Calculated properties

transition-state theory with Eckart tunneling on PBE0-D3(BJ)//ωB97X-D3(BJ) (ωB97X-V for some structures) run on the gas-phase ligand exchange Ru(acac)2(CO)2 + Al(CH3)2Cl → Ru(acac)Cl(CO)2 + Al(acac)(CH3)2, acac: acetylacetonate (remark: not checked against measurements; overstated, as the saddle lies below the reactants) finished: log10(k_∞/cm³ molecule⁻¹ s⁻¹) at 100 °C = -10.8, log10(k_∞/cm³ molecule⁻¹ s⁻¹) at 200 °C = -11.9, log10(k_∞/cm³ molecule⁻¹ s⁻¹) at 300 °C = -12.5, log10(k_∞/cm³ molecule⁻¹ s⁻¹) at 400 °C = -13.0
rev-vdW-DF2 run on subsurface O_i in ScSi(010) (Sc termination), a, b, c with c < a < b, 1.7 atoms of O per nm², most favourable site in the first 2.15 Å under the surface (remark: run without spin, though it may be magnetic) finished: maximum host-atom displacement = 0.41 Å, deformation energy E_def of the host lattice = 0.91 eV